DFT results

At the harmonic transition-state theory on r2SCAN+rVV10//rev-vdW-DF2 level, the reaction Co(tmeda)Cl2* + SiI3* → Co(tmeda)Cl* + SiClI3* on Si-terminated CoSi2(111) (tmeda: tetramethylethylenediamine) (remark: the same calculation in rev-vdW-DF2 missed its lab check on barriers; close to its periodic image, so may depend on the cell's size; the path may rise further; the barrier may be far too high, as the path may not begin at the reactant's lowest pose; only an estimate, as no saddle converged) shows a log10 of the forward rate constant in s⁻¹ (200 °C, per site at unit coverages) of -5.9, a log10 of the forward rate constant in s⁻¹ (300 °C, per site at unit coverages) of -2.9, a log10 of the forward rate constant in s⁻¹ (400 °C, per site at unit coverages) of -0.8 and a log10 of the backward rate constant in s⁻¹ (300 °C, per site at unit coverages) of 5.8.

At the harmonic transition-state theory on optB88-vdW//rev-vdW-DF2 level, RuCl4* + SiH3* → RuCl3* + SiH3Cl* on Ru(0001) (remark: the same calculation in rev-vdW-DF2 missed its lab check on barriers; only an estimate, as no saddle converged; a reactant or product has no intact minimum; further bonds break past the saddle) shows a log10 of the forward rate constant in s⁻¹ (200 °C, per site at unit coverages) of -0.6, a log10 of the forward rate constant in s⁻¹ (300 °C, per site at unit coverages) of 1.8 and a log10 of the forward rate constant in s⁻¹ (400 °C, per site at unit coverages) of 3.5.